Calculated properties

A primary N recoil in Si<sub>2</sub>N<sub>2</sub>O (sinoite lattice with c < b < a, 3-fold Si-coordinated site, cell size 200 atoms, temperature 0 K, [0.24 -0.08 -1] knock-on, 35° off the vector to a bonded neighbour, Si atom 1.4 Å ahead with a lateral offset of 1.0 Å, one simulation with 20.6 eV transferred to the struck atom) was studied in r2SCAN molecular dynamics, where its ΔE<sub>pot</sub> at 2.67 fs (relative to the pristine crystal) equals 3.56 eV, its ΔE<sub>pot</sub> at 4.02 fs (relative to the pristine crystal) equals 7.17 eV, its ΔE<sub>pot</sub> at 5.46 fs (relative to the pristine crystal) equals 8.82 eV, its ΔE<sub>pot</sub> at 7.99 fs (relative to the pristine crystal) equals 7.07 eV, its ΔE<sub>pot</sub> at 11.83 fs (relative to the pristine crystal) equals 9.30 eV and its ΔE<sub>pot</sub> at 17.1 fs (relative to the pristine crystal) equals 13.27 eV.
A recoiling Te atom in Sb2Te3 (tetradymite structure, bonded to 3 Sb, 140-atom cell at 0 K, at r2SCAN+rVV10's lattice, kicked along [-0.48 1 -0.52 -0.01], 46° from pointing at a bonded neighbour, on a line that passes 0.2 Å from the Te atom 4.3 Å ahead, one trajectory after a recoil of 14.3 eV) was studied in RPBE on r2SCAN geometries (remark: not checked against measurements), where its excess potential energy ΔE<sub>pot</sub> over the pristine lattice at the trajectory's highest-energy snapshot equals 9.57 eV.